Calculations on LiHoS2 (space group #166) (carriers: electrons) with a model fitted to full electron-phonon transport (PBEsol, on bands fitted to HSE06's) yield a best power factor with electrons, as a mean over directions, by a model fitted to full matrix elements of 12 μW/(cm K²).
With a model fitted to full electron-phonon transport (PBEsol, on bands fitted to HSE06's), we obtain for Zn2AlSbS2 (space group Cmc21) (carriers: electrons) a best power factor with electrons, as a mean over directions, by a model fitted to full matrix elements of 6.7 μW/(cm K²).
With a model fitted to full electron-phonon transport (PBEsol, on bands fitted to HSE06's), we obtain for CdI2-type SnSe2 a best power factor with electrons, as a mean over directions, by a model fitted to full matrix elements of 14 μW/(cm K²).
Calculations on PtS2 (space group P-3m1) (carriers: electrons) with a model fitted to full electron-phonon transport (PBEsol, on bands fitted to HSE06's, with spin-orbit coupling) (remark: not converged) yield a best power factor with electrons, as a mean over directions, by a model fitted to full matrix elements of 72 μW/(cm K²).
With a model fitted to full electron-phonon transport (PBEsol, on bands fitted to HSE06's), we obtain for Be3N2 (space group #194) (carriers: electrons) a best power factor with electrons, as a mean over directions, by a model fitted to full matrix elements of 25 μW/(cm K²).
With a model fitted to full electron-phonon transport (PBEsol, on bands fitted to HSE06's), we obtain for TmOsH5 (space group Cmcm) a best power factor with electrons, as a mean over directions, by a model fitted to full matrix elements of 10 μW/(cm K²).
Calculations on Zn2Ga3RhO8 (space group #166) (carriers: electrons) with a model fitted to full electron-phonon transport (PBEsol, on bands fitted to HSE06's) yield a best power factor with electrons, as a mean over directions, by a model fitted to full matrix elements of 4.4 μW/(cm K²).
Calculations on InAl3O6 (space group #146) (carriers: electrons) with a model fitted to full electron-phonon transport (PBEsol, on bands fitted to HSE06's) yield a best power factor with electrons, as a mean over directions, by a model fitted to full matrix elements of 5.3 μW/(cm K²).